amorphous Al2O3 with 7.2 OH per nm², reaction [CH3S]* + Mo(CO)6 → [CH3S]Mo(CO)5* + CO at a full inhibitor layer of methanethiol (bound by MeSH + OH* → CH3S* + H2O; 4.5 per nm²), 1.11 nm² cell
functional: r2SCAN+rVV10
remark: one patch of a glass that a learned potential made; the slab has a lower form
reacting Mo-S distance at the transition state: 3.29 Å
reacting Mo-C distance at the transition state: 2.99 Å